monoclinic HfO2 in P21/c, In on Hf's site next to La on Hf's site, charge -1, spin 1/2, about C1 symmetry, nucleus: La with 7 O at 2.24 to 2.48 Å, part of the defect, 4.42 Å from the atom with the most spin by HSE (remark: this charge is never the stable one; the isotropic part lacks core polarization) => lanthanum-139 principal hyperfine constant closest to zero 103 MHz, lanthanum-139 principal hyperfine constant A_2 (second largest in magnitude) 103 MHz, lanthanum-139 principal hyperfine constant A_zz (largest in magnitude) 212 MHz
hexagonal La2O3, O vacancy paired with a F dopant on an O site, charge -2, spin 3/2, on the O site with 6 La at a mean 2.73 Å and the O site with 4 La at a mean 2.39 Å, about Cs symmetry, nucleus: La with 5 O at 2.35 to 3.02 Å and 1 F at 2.91 Å, with the most spin, mean of 2 alike by HSE (remark: hardly checked against measurements for such a metal; the ground state is unsure; the orbital term is left out, and may be large; the isotropic part lacks core polarization) => lanthanum-139 principal hyperfine constant closest to zero 41.3 MHz, lanthanum-139 principal hyperfine constant A_2 (second largest in magnitude) 46.1 MHz, lanthanum-139 principal hyperfine constant A_zz (largest in magnitude) 52.0 MHz